Computed values

Ru(0001) with a quarter monolayer of atomic oxygen adsorbed at hcp hollows in a (2×2) arrangement, C atom (bonded to 3 H and N; one of 8 alike) of intact adsorbed Zr(NMe2)4, coverage 0.99 per nm² / r²SCAN ΔSCF on r²SCAN+rVV10 geometries (remark: not checked against measurements) / C 1s binding energy shift relative to C bonded to 3 H and N in gas-phase Zr(NMe2)4, with the work function of the adsorbate-free surface added -0.99 eV / initial-state part of the C 1s shift (relative to C bonded to 3 H and N in gaseous Zr(NMe2)4, after adding the adsorbate-free surface's work function) 1.18 eV / final-state (screening) part of the C 1s shift (relative to C bonded to 3 H and N in gaseous Zr(NMe2)4, after adding the adsorbate-free surface's work function) -2.17 eV
near-interfacial V_O defect with one F atom added, a-HfO2 on a-InGaZnO4, 1.0 Å into the amorphous InGaZnO4 from interface 1 / HISS (remark: one site in one model; includes a wider rearrangement of the stack; a lower structure may be missing; not checked against measurements) / F binding energy with EF at the valence band edge of a-InGaZnO4 (free-atom reference, positive = bound) 1.40 eV / fluorine binding energy (positive when bound, relative to the free atom) for a midgap Fermi level in amorphous InGaZnO4 3.18 eV / energy released on binding a free F atom, with the Fermi level at the conduction-band minimum of amorphous InGaZnO4 4.96 eV
gas-phase reaction WO2(OMe)2 → WO2(OMe) + OMe / ωB97M(2)//PBE0-D3(BJ) (remark: not checked against measurements) / bond strength as the dissociation enthalpy at T = 298 K 445.1 kJ mol⁻¹
CHCHCCHCH adsorbed on Cu(111) / RPBE//rev-vdW-DF2 (remark: the same calculation in rev-vdW-DF2 missed its lab check) / E_f (vs. CH4(g), H2(g)) 8.94 eV